Relaxed structures from a DFT study of C on Si's site near the interface of SiO2 on 4H-SiC(1-100)

They can include metastable forms and reference structures, such as a clean host or a free molecule. Learned potentials proposed many of the starting structures, and made any amorphous part.

A periodic cell (C81H4O69Si111, charge -2), relaxed in r2SCAN:
265
Lattice="12.3112 0 0 0 10.0772 0 -0.1149 0.7693 25.09" pbc="T T T"
Si 7.63 5.153 0.212
Si 4.54 5.289 0.191
C 7.764 7.043 0.193
C 4.615 7.184 0.179
H 3.074 10.031 0.199
Si 1.479 5.294 0.333
C 1.493 7.19 0.264
Si 10.748 5.157 0.365
C 10.735 7.039 0.391
Si 3.043 2.773 1.141
C 6.061 4.59 1.052
C 9.175 4.553 1.132
Si 3.078 7.763 1.148
Si 6.222 7.77 1.109
Si 12.275 2.641 1.179
Si 6.146 2.695 1.193
C 12.302 4.531 1.185
C 3.036 4.672 1.191
Si 9.161 7.761 1.239
Si 12.264 7.761 1.2
C 3.089 9.632 1.222
C 12.209 9.636 1.236
Si 9.129 2.698 1.272
C 6.342 9.626 1.302
C 9.054 9.63 1.31
C 1.528 2.083 2.037
C 4.557 2.102 2.024
Si 1.51 0.19 2.054
Si 4.681 0.203 2.053
Si 10.652 0.186 2.129
C 10.733 2.08 2.093
C 7.62 2.236 2.083
C 7.69 9.443 2.115
Si 6.117 5.201 2.885
Si 9.181 5.197 2.925
C 3.054 7.133 2.934
C 6.118 7.074 2.879
Si 3.053 5.245 2.954
Si 12.28 5.194 2.956
C 9.241 7.065 2.968
C 12.291 7.095 2.958
Si 7.669 7.75 3.711
C 7.675 9.605 3.696
Si 1.515 2.699 3.819
Si 4.578 2.703 3.801
Si 7.647 2.703 3.783
Si 10.735 2.696 3.839
C 1.514 4.59 3.85
C 4.582 4.588 3.817
C 7.648 4.607 3.836
C 10.736 4.577 3.831
Si 1.516 7.743 3.824
Si 4.614 7.741 3.787
Si 10.744 7.72 3.838
C 1.506 9.63 3.834
C 4.603 9.631 3.822
C 10.737 9.611 3.874
Si 6.172 0.192 4.632
Si 3.059 0.18 4.695
Si 9.165 0.185 4.664
Si 12.277 0.18 4.718
C 3.043 2.074 4.709
C 6.111 2.083 4.694
C 9.199 2.08 4.719
C 12.285 2.075 4.72
Si 1.507 5.222 5.615
Si 4.595 5.223 5.58
Si 7.661 5.245 5.58
Si 10.735 5.221 5.594
C 1.514 7.117 5.618
C 4.599 7.119 5.585
C 7.672 7.121 5.579
C 10.749 7.111 5.622
Si 6.127 2.702 6.441
Si 6.153 7.746 6.447
C 6.151 9.633 6.445
Si 3.045 2.7 6.467
Si 9.205 2.703 6.472
Si 12.275 2.702 6.48
C 3.053 4.592 6.502
C 6.122 4.59 6.472
C 9.205 4.593 6.49
C 12.27 4.592 6.506
Si 3.064 7.739 6.478
Si 9.193 7.744 6.465
Si 12.278 7.739 6.498
C -0.029 9.626 6.502
C 3.05 9.627 6.484
C 9.198 9.632 6.471
C 4.591 2.075 7.33
Si 4.606 10.257 7.324
Si 7.672 10.262 7.343
C 1.497 2.077 7.365
C 7.663 2.079 7.355
C 10.748 2.085 7.399
Si 1.508 10.259 7.366
Si 10.738 10.263 7.367
Si 6.125 5.227 8.223
C 6.146 7.12 8.242
Si 3.056 5.221 8.277
Si 9.208 5.23 8.252
Si 12.262 5.224 8.277
C -0.036 7.117 8.296
C 3.062 7.116 8.277
C 9.211 7.124 8.267
Si 1.488 2.696 9.123
Si 4.596 2.703 9.071
Si 7.664 2.707 9.109
C 7.656 4.596 9.101
Si 4.627 7.732 9.131
Si 7.677 7.749 9.14
C 4.604 9.617 9.112
C 7.681 9.634 9.138
Si 10.749 2.711 9.176
C 1.49 4.587 9.156
C 4.61 4.593 9.172
C 10.727 4.604 9.216
Si 1.515 7.741 9.15
Si 10.728 7.748 9.173
C 1.503 9.628 9.158
C 10.752 9.637 9.167
C 3.054 2.047 9.916
C 6.111 2.07 9.961
C 9.195 2.079 10.024
Si 3.066 10.226 9.994
Si 6.132 10.263 9.982
Si 9.215 10.273 10.034
C -0.016 2.097 10.112
Si -0.026 10.27 10.071
Si 7.649 5.236 10.839
Si 1.484 5.235 10.914
C 1.52 7.126 10.939
C 4.666 7.114 10.932
C 7.682 7.135 10.94
Si 4.649 5.22 10.973
Si 10.718 5.258 11.013
C 10.713 7.151 10.997
Si 3.037 2.699 11.607
Si 6.069 2.677 11.706
C 3.035 4.587 11.749
Si 9.209 2.687 11.788
C 9.122 4.564 11.777
Si 3.113 7.697 11.772
Si -0.03 7.762 11.809
Si 6.176 7.802 11.828
C 3.077 9.569 11.791
C 6.14 9.676 11.761
C 9.221 9.694 11.837
Si -0.016 2.753 11.921
C -0.045 4.649 11.932
C 6.208 4.55 11.86
Si 9.176 7.816 11.872
C -0.021 9.626 11.882
C 1.612 2.049 12.648
C 4.517 2.091 12.593
C 7.604 2.118 12.632
Si 4.593 10.276 12.646
C 10.733 2.088 12.717
Si 1.569 10.221 12.677
Si 7.649 10.33 12.666
Si 10.761 10.292 12.784
O 8.7 4.943 13.155
O 3.281 6.929 13.236
O 12.239 7.106 13.319
Si 2.99 5.336 13.448
Si 7.154 4.448 13.516
O 6.384 7.501 13.466
O 8.977 7.567 13.514
Si 0.083 5.506 13.611
H 10.664 2.478 13.742
O 7.31 2.836 13.89
O 2.122 2.517 13.955
Si 3.766 2.775 14.12
H 4.626 9.823 14.054
O 1.564 5.248 14.199
O 1.722 9.719 14.216
O 7.612 9.728 14.189
O 4.001 4.404 14.331
Si 7.658 8.098 14.335
O 10.822 9.834 14.367
O 11.388 5.089 14.808
O 6.648 5.123 14.863
O 4.199 2.085 15.493
O 2.792 7.749 15.748
Si 1.761 9.007 15.66
O 7.653 7.825 15.934
Si 11.188 9.421 15.892
O 0.237 8.528 15.966
Si 11.334 4.691 16.373
Si 6.11 5.172 16.38
O 11.016 3.106 16.472
O 5.078 6.424 16.453
O 9.96 8.683 16.608
O 2.281 10.11 16.744
O 11.521 0.627 16.8
Si 3.99 7.54 16.835
Si 4.192 2.852 16.918
O 5.483 3.798 16.963
O 2.951 3.874 17.095
O 0.447 4.941 17.147
O 10.121 5.47 17.084
O 4.625 9.043 17.089
Si 8.507 8.363 17.246
O 7.42 5.282 17.272
Si 11.699 2.042 17.485
O 0.939 2.435 17.718
Si 3.586 10.161 17.721
O 4.168 1.586 17.936
Si 1.532 3.941 17.851
Si 8.8 5.543 18.02
O 7.785 9.652 17.967
O 3.263 7.117 18.223
O 8.677 7.153 18.348
O 11.039 2.144 18.945
O 8.903 4.366 19.143
O 3.183 9.605 19.188
O 1.815 4.348 19.383
Si 8.031 10.212 19.514
Si 3.347 8.028 19.571
O 9.607 9.803 19.622
O 7.9 1.799 19.78
O 4.835 7.799 20.136
Si 8.556 3.266 20.329
O 11.717 8.186 20.358
O 2.098 7.615 20.476
O 7.022 9.328 20.473
Si 11.28 2.177 20.553
Si 10.676 9.385 20.768
Si 1.215 4.36 20.893
O 0.204 3.102 21.011
O 11.53 0.662 21.069
O 9.906 2.818 21.106
O 0.395 5.758 21.058
Si 0.625 7.366 21.097
Si 6.103 8.098 21.104
O 6.904 6.695 21.276
O 7.763 4.205 21.412
O 9.671 8.973 21.942
O 2.441 4.16 21.954
Si 7.795 5.661 22.185
O 9.243 6.431 22.312
O 5.448 8.433 22.523
O 0.648 7.917 22.591
Si 9.367 7.887 23.08
O 2.937 9.031 23.163
Si 2.747 4.518 23.518
O 7.329 5.446 23.721
Si 1.408 8.815 23.692
Si 4.476 8.956 23.695
O 0.716 10.304 23.71
O 4.094 5.428 23.757
O 7.644 0.89 23.908
O 1.455 5.432 23.911
O 7.966 8.197 23.865
O 4.987 10.493 23.921
O 10.43 0.813 24.02
H 10.708 5.503 24.044
O 10.64 8.115 24.048
Si 11.938 1.023 24.623
O 2.851 3.262 24.573
Si 6.228 1.121 24.707
Si 9.009 1.208 24.74
O 12.195 2.643 24.783
O 5.958 2.728 24.792
O 9.082 2.836 24.845

A periodic cell (C81H4O69Si111, charge -2), relaxed in r2SCAN:
265
Lattice="12.3112 0 0 0 10.0772 0 -0.1149 0.7693 25.09" pbc="T T T"
Si 7.644 5.126 0.219
Si 4.559 5.287 0.207
C 7.803 7.024 0.226
C 1.534 7.172 0.246
C 4.666 7.206 0.202
H 3.098 10.037 0.205
Si 1.489 5.285 0.324
Si 10.739 5.049 0.367
C 10.777 6.931 0.375
Si 3.035 2.774 1.14
C 6.088 4.556 1.078
Si 6.25 7.822 1.108
C 9.371 9.541 1.077
Si 12.298 2.615 1.177
Si 6.096 2.666 1.19
C 9.133 4.429 1.164
C 0.006 4.499 1.184
C 3.045 4.672 1.19
Si 12.297 7.737 1.17
Si 3.096 7.779 1.151
Si 9.268 7.767 1.178
C 3.102 9.637 1.228
C 12.298 9.615 1.183
Si 9.137 2.529 1.279
C 6.299 9.72 1.32
Si 10.722 0.116 2.047
Si 1.539 0.174 2.034
C 1.539 2.071 2.043
C 4.535 2.108 2.025
Si 4.679 0.216 2.087
C 10.757 2.027 2.086
C 7.538 1.9 2.168
C 7.014 0.423 2.498
Si 6.12 5.222 2.885
Si 9.181 5.19 2.91
Si 12.285 5.187 2.946
C -0.014 7.087 2.942
C 3.061 7.13 2.929
C 6.158 7.115 2.875
C 9.219 7.079 2.933
Si 3.049 5.25 2.951
C 7.638 9.686 3.719
Si 1.516 2.695 3.818
Si 4.572 2.717 3.805
Si 7.628 2.702 3.848
Si 10.742 2.681 3.823
C 1.515 4.588 3.847
C 4.585 4.609 3.817
C 7.646 4.588 3.808
C 10.734 4.573 3.818
Si 1.517 7.746 3.817
Si 10.744 7.724 3.815
Si 4.604 7.756 3.793
Si 7.684 7.793 3.755
C 1.501 9.629 3.827
C 4.554 9.615 3.838
C 10.748 9.605 3.838
Si 6.122 0.234 4.571
Si 9.178 0.182 4.639
Si 3.041 0.173 4.702
Si 12.273 0.173 4.699
C 3.041 2.077 4.713
C 6.093 2.11 4.725
C 9.199 2.081 4.716
C 12.283 2.073 4.716
Si 1.504 5.226 5.611
Si 4.589 5.236 5.585
Si 7.655 5.249 5.569
Si 10.734 5.222 5.583
C 1.511 7.119 5.612
C 4.596 7.125 5.585
C 10.746 7.111 5.605
C 7.666 7.152 5.563
Si 3.038 2.706 6.47
Si 6.115 2.717 6.464
Si 9.201 2.706 6.475
Si 12.271 2.704 6.475
C 3.049 4.598 6.502
C 6.12 4.608 6.474
C 9.198 4.602 6.478
C 12.265 4.595 6.499
Si 3.057 7.749 6.476
Si 12.274 7.744 6.489
Si 6.134 7.78 6.45
Si 9.2 7.758 6.459
C 3.034 9.635 6.494
C 9.192 9.642 6.458
C 12.272 9.63 6.494
C 6.118 9.655 6.455
C 4.579 2.087 7.341
Si 4.593 10.264 7.335
Si 7.651 10.268 7.331
C 1.488 2.082 7.366
C 7.659 2.088 7.355
C 10.742 2.092 7.396
Si 1.496 10.263 7.368
Si 10.729 10.269 7.361
Si 6.12 5.24 8.226
Si 9.202 5.237 8.247
C 6.142 7.13 8.239
Si 3.05 5.228 8.277
Si 12.257 5.229 8.272
C 3.057 7.122 8.276
C 9.205 7.131 8.258
C 12.269 7.121 8.288
Si 1.48 2.701 9.123
Si 4.586 2.71 9.078
Si 7.659 2.712 9.111
C 7.652 4.603 9.098
Si 1.508 7.747 9.148
Si 4.621 7.742 9.133
Si 7.67 7.76 9.136
C 4.589 9.624 9.123
C 7.676 9.643 9.134
Si 10.743 2.716 9.175
C 1.483 4.592 9.155
C 4.605 4.601 9.172
C 10.721 4.61 9.209
Si 10.723 7.754 9.168
C 1.492 9.633 9.161
C 10.745 9.643 9.163
C 3.045 2.053 9.921
C 6.105 2.076 9.962
C 9.19 2.085 10.023
Si 3.055 10.231 10
Si 6.125 10.268 9.981
Si 9.207 10.278 10.031
C -0.024 2.102 10.112
Si -0.035 10.274 10.073
Si 7.645 5.242 10.837
Si 1.478 5.24 10.914
C 1.513 7.13 10.937
C 4.661 7.12 10.932
C 7.677 7.14 10.936
Si 4.644 5.226 10.974
Si 10.713 5.262 11.009
C 10.707 7.156 10.991
Si 3.029 2.704 11.61
Si 6.064 2.681 11.706
C 3.029 4.592 11.749
Si 9.204 2.69 11.787
C 9.118 4.567 11.774
Si 3.106 7.702 11.772
Si -0.037 7.767 11.807
Si 6.171 7.807 11.826
C 3.068 9.573 11.796
C 6.135 9.681 11.761
C 9.216 9.699 11.835
Si -0.023 2.757 11.922
C 6.204 4.555 11.859
C -0.052 4.653 11.931
Si 9.172 7.822 11.867
C -0.027 9.63 11.884
C 4.511 2.096 12.593
C 7.599 2.122 12.631
Si 4.588 10.281 12.647
C 1.605 2.054 12.652
C 10.727 2.092 12.719
Si 1.562 10.225 12.683
Si 7.644 10.333 12.667
Si 10.755 10.295 12.787
O 8.698 4.947 13.151
O 3.276 6.933 13.235
O 12.229 7.108 13.316
Si 2.984 5.34 13.448
Si 7.152 4.451 13.513
O 6.381 7.503 13.464
O 8.975 7.569 13.509
Si 0.075 5.509 13.611
H 10.657 2.483 13.743
O 7.307 2.84 13.889
O 2.116 2.523 13.958
Si 3.76 2.78 14.121
H 4.623 9.828 14.055
O 1.557 5.254 14.198
O 1.718 9.725 14.223
O 7.609 9.728 14.19
O 3.995 4.408 14.332
Si 7.656 8.098 14.333
O 10.821 9.835 14.37
O 11.386 5.091 14.812
O 6.648 5.127 14.86
O 4.195 2.085 15.491
O 2.798 7.747 15.746
Si 1.764 9.005 15.662
O 7.656 7.82 15.931
Si 11.19 9.414 15.893
O 0.24 8.522 15.965
Si 11.341 4.683 16.375
Si 6.116 5.168 16.378
O 11.028 3.095 16.465
O 5.087 6.421 16.452
O 9.965 8.668 16.606
O 11.521 0.617 16.808
Si 3.999 7.537 16.83
O 2.285 10.102 16.753
Si 4.197 2.849 16.918
O 5.489 3.792 16.957
O 2.96 3.874 17.1
O 0.454 4.933 17.148
O 10.129 5.454 17.098
O 4.634 9.04 17.083
Si 8.512 8.35 17.244
O 7.429 5.269 17.267
Si 11.708 2.034 17.484
O 0.951 2.425 17.709
Si 3.595 10.155 17.722
O 4.175 1.581 17.935
Si 1.539 3.932 17.852
Si 8.803 5.528 18.026
O 7.794 9.64 17.967
O 3.279 7.112 18.22
O 8.678 7.14 18.347
O 11.056 2.151 18.945
O 8.897 4.354 19.154
O 3.203 9.596 19.191
O 1.819 4.331 19.386
Si 8.042 10.192 19.516
Si 3.359 8.017 19.571
O 9.615 9.779 19.628
O 7.91 1.778 19.785
O 4.841 7.782 20.149
Si 8.567 3.243 20.336
O 11.72 8.155 20.364
O 2.104 7.597 20.462
O 7.035 9.301 20.471
Si 11.299 2.159 20.556
Si 10.689 9.363 20.77
Si 1.229 4.342 20.9
O 0.222 3.081 21.026
O 11.559 10.712 21.037
O 9.921 2.796 21.104
O 0.41 5.739 21.071
Si 0.638 7.348 21.098
Si 6.124 8.067 21.101
O 6.922 6.66 21.259
O 7.774 4.172 21.43
O 9.686 8.948 21.95
O 2.468 4.155 21.952
Si 7.802 5.633 22.188
O 9.247 6.403 22.322
O 5.502 8.382 22.538
O 0.682 7.912 22.587
Si 9.385 7.858 23.084
O 2.998 8.988 23.148
Si 2.767 4.518 23.516
O 7.325 5.435 23.727
Si 1.464 8.806 23.676
Si 4.531 8.947 23.689
O 0.821 10.312 23.674
O 10.562 0.917 23.79
O 4.107 5.444 23.769
O 7.703 0.86 23.858
O 1.466 5.416 23.905
O 7.996 8.174 23.893
O 5.056 10.479 23.892
O 10.672 8.051 24.041
H 10.668 5.37 24.053
Si 12.007 1.026 24.557
Si 9.142 1.116 24.63
O 2.882 3.264 24.571
Si 6.302 1.105 24.681
O -0.053 2.646 24.777
O 6.026 2.72 24.79
O 9.097 2.758 24.838

A periodic cell (C81H4O69Si111, charge -1, net moment 1 μB), relaxed in r2SCAN:
265
Lattice="12.3112 0 0 0 10.0772 0 -0.1149 0.7693 25.09" pbc="T T T"
Si 7.629 5.151 0.204
Si 4.538 5.281 0.188
C 7.766 7.046 0.213
C 4.613 7.188 0.177
H 3.071 10.031 0.195
Si 1.482 5.29 0.328
C 1.497 7.187 0.26
Si 10.752 5.147 0.357
C 10.75 7.039 0.377
Si 3.041 2.773 1.133
C 6.065 4.589 1.053
C 9.173 4.551 1.127
Si 3.072 7.764 1.147
Si 6.191 7.755 1.085
Si 12.279 2.639 1.172
Si 6.14 2.697 1.189
C 12.303 4.53 1.182
C 3.038 4.671 1.19
Si 9.204 7.739 1.218
Si 12.278 7.76 1.199
C 3.086 9.632 1.218
C 12.21 9.633 1.233
Si 9.138 2.698 1.266
C 6.359 9.634 1.301
C 9.029 9.631 1.318
C 1.529 2.083 2.032
C 4.559 2.101 2.019
Si 1.51 0.192 2.055
Si 4.668 0.205 2.055
Si 10.662 0.186 2.131
C 10.733 2.077 2.087
C 7.623 2.221 2.084
C 7.684 9.763 2.117
Si 6.12 5.202 2.881
Si 9.18 5.196 2.921
C 3.058 7.133 2.931
C 6.144 7.09 2.872
Si 3.052 5.244 2.953
Si 12.283 5.192 2.954
C 9.221 7.081 2.961
C 12.289 7.093 2.954
C 7.674 9.597 3.665
Si 1.515 2.7 3.817
Si 4.579 2.703 3.8
Si 7.649 2.706 3.792
Si 10.736 2.695 3.838
C 1.515 4.59 3.847
C 4.587 4.592 3.814
C 7.649 4.608 3.831
C 10.733 4.581 3.826
Si 1.517 7.742 3.828
Si 4.613 7.744 3.788
Si 7.669 7.713 3.794
Si 10.747 7.722 3.84
C 1.506 9.629 3.831
C 4.6 9.631 3.818
C 10.74 9.611 3.871
Si 6.159 0.189 4.638
Si 3.056 0.181 4.698
Si 9.177 0.182 4.669
Si 12.281 0.181 4.721
C 3.045 2.075 4.705
C 6.115 2.078 4.691
C 9.197 2.076 4.716
C 12.284 2.076 4.715
Si 1.508 5.221 5.617
Si 4.594 5.222 5.583
Si 7.662 5.231 5.587
Si 10.736 5.219 5.596
C 1.514 7.116 5.615
C 4.601 7.119 5.58
C 7.672 7.12 5.596
C 10.749 7.11 5.617
Si 6.128 2.699 6.447
C 6.152 9.632 6.442
Si 3.045 2.7 6.469
Si 9.206 2.7 6.478
Si 12.276 2.702 6.482
C 3.054 4.592 6.5
C 6.123 4.588 6.47
C 9.206 4.591 6.488
C 12.27 4.591 6.503
Si -0.03 7.738 6.501
Si 3.063 7.738 6.481
Si 6.142 7.747 6.463
Si 9.204 7.744 6.481
C -0.029 9.626 6.5
C 3.05 9.627 6.481
C 9.197 9.63 6.468
C 4.591 2.075 7.328
Si 4.604 10.258 7.329
C 1.497 2.076 7.362
C 7.664 2.077 7.355
C 10.748 2.085 7.396
Si 1.508 10.259 7.371
Si 7.673 10.262 7.351
Si 10.741 10.264 7.372
Si 6.124 5.223 8.229
C 6.146 7.117 8.243
Si 3.056 5.22 8.28
Si 9.209 5.226 8.258
Si 12.263 5.222 8.28
C -0.036 7.116 8.293
C 3.063 7.114 8.274
C 9.212 7.121 8.268
Si 1.488 2.695 9.126
Si 4.596 2.701 9.075
Si 7.664 2.706 9.115
C 7.657 4.594 9.101
Si 4.626 7.731 9.137
Si 7.677 7.748 9.146
C 4.604 9.615 9.11
C 7.681 9.633 9.137
Si 10.75 2.71 9.18
C 1.49 4.585 9.154
C 4.61 4.592 9.17
C 10.728 4.603 9.214
Si 1.515 7.74 9.153
Si 10.73 7.747 9.179
C 1.503 9.627 9.156
C 10.752 9.636 9.165
C 3.055 2.046 9.915
C 6.111 2.069 9.961
C 9.196 2.078 10.023
Si 3.066 10.225 9.998
Si 6.132 10.262 9.986
Si 9.215 10.272 10.038
C -0.015 2.096 10.11
Si -0.025 10.269 10.075
Si 7.649 5.234 10.843
Si 1.485 5.233 10.918
C 1.52 7.124 10.937
C 4.666 7.113 10.931
C 7.682 7.133 10.939
Si 4.649 5.218 10.978
Si 10.719 5.256 11.017
C 10.713 7.149 10.996
Si 3.038 2.697 11.61
Si 6.069 2.676 11.71
C 3.035 4.586 11.748
Si 9.21 2.685 11.791
C 9.123 4.562 11.777
Si 3.112 7.696 11.774
Si -0.03 7.761 11.81
Si 6.176 7.801 11.83
C 3.077 9.567 11.789
C 6.14 9.675 11.76
C 9.221 9.693 11.836
Si -0.015 2.752 11.925
C 6.208 4.549 11.86
C -0.045 4.647 11.931
Si 9.177 7.815 11.874
C -0.02 9.625 11.88
C 1.613 2.047 12.649
C 4.517 2.089 12.593
C 7.604 2.116 12.632
Si 4.593 10.275 12.648
C 10.734 2.086 12.717
Si 1.569 10.219 12.68
Si 7.65 10.328 12.669
Si 10.761 10.29 12.787
O 8.7 4.943 13.152
O 3.282 6.927 13.235
O 12.239 7.104 13.317
Si 7.155 4.447 13.52
Si 2.99 5.334 13.451
O 6.383 7.497 13.465
O 8.975 7.564 13.512
Si 0.082 5.505 13.615
H 10.665 2.477 13.742
O 7.31 2.834 13.888
O 2.123 2.516 13.953
Si 3.767 2.773 14.124
H 4.627 9.819 14.054
O 1.563 5.246 14.199
O 1.723 9.712 14.214
O 7.611 9.724 14.189
O 4.004 4.402 14.329
Si 7.656 8.094 14.337
O 10.822 9.829 14.365
O 11.384 5.087 14.806
O 6.649 5.124 14.864
O 4.202 2.082 15.493
O 2.791 7.745 15.749
Si 1.76 9.004 15.662
O 7.651 7.822 15.934
Si 11.187 9.418 15.893
O 0.236 8.526 15.966
Si 11.332 4.693 16.373
Si 6.111 5.17 16.383
O 11.011 3.108 16.475
O 5.078 6.421 16.453
O 9.957 8.683 16.608
O 2.281 10.11 16.742
O 11.519 0.628 16.796
Si 3.99 7.537 16.836
Si 4.194 2.849 16.919
O 5.485 3.795 16.963
O 2.952 3.871 17.092
O 0.448 4.942 17.141
O 10.123 5.475 17.087
O 4.625 9.039 17.092
Si 8.505 8.363 17.245
O 7.421 5.281 17.273
Si 11.697 2.041 17.482
O 0.936 2.435 17.718
Si 3.585 10.161 17.719
Si 1.532 3.94 17.843
O 4.169 1.584 17.938
Si 8.8 5.547 18.02
O 7.782 9.654 17.965
O 3.266 7.112 18.226
O 8.673 7.156 18.351
O 11.037 2.138 18.945
O 8.903 4.374 19.15
O 3.178 9.605 19.187
O 1.813 4.349 19.378
Si 8.025 10.218 19.507
Si 3.338 8.029 19.568
O 9.599 9.804 19.626
O 7.897 1.803 19.78
O 4.818 7.802 20.157
Si 8.558 3.268 20.325
O 11.701 8.182 20.368
O 2.086 7.618 20.473
O 7.016 9.334 20.471
Si 11.279 2.176 20.55
Si 10.668 9.389 20.767
Si 1.211 4.356 20.883
O 0.204 3.097 21.014
O 11.524 0.662 21.078
O 9.905 2.818 21.107
O 0.39 5.752 21.061
Si 0.616 7.36 21.09
Si 6.103 8.103 21.095
O 6.908 6.702 21.274
O 7.766 4.204 21.419
O 2.441 4.16 21.948
O 9.663 8.985 21.952
Si 7.791 5.662 22.176
O 9.236 6.436 22.331
O 5.474 8.435 22.535
O 0.645 7.906 22.591
Si 9.37 7.893 23.079
O 2.939 9.02 23.157
Si 2.746 4.516 23.505
O 7.318 5.459 23.719
Si 1.407 8.807 23.679
Si 4.476 8.954 23.678
O 0.722 10.3 23.709
O 4.093 5.431 23.757
O 7.641 0.887 23.889
O 1.456 5.427 23.911
O 7.991 8.227 23.905
O 4.977 10.492 23.929
O 10.43 0.796 24.031
H 10.707 5.499 24.036
O 10.657 8.108 24.041
Si 11.944 1.019 24.617
O 2.857 3.263 24.569
Si 6.227 1.121 24.685
Si 9.006 1.2 24.72
O 12.191 2.64 24.778
O 5.966 2.725 24.793
O 9.075 2.823 24.846
